Computed values

aluminum antimonide [F4̄3m, No. 216], -2.4% biaxial strain in the (001) plane by HSE06 → computed band gap E_g 1.56 eV; vs experiment: unstrained AlSb (F-43m): band gap = 1.58 eV (indirect)
Zn₅Se₄Te [I4̄m2, No. 119], +2% biaxial strain in the (100) plane by GGA-PBEsol → lowest Γ-point phonon frequency excluding acoustic modes (imaginary reported as negative) 46.17 cm^-1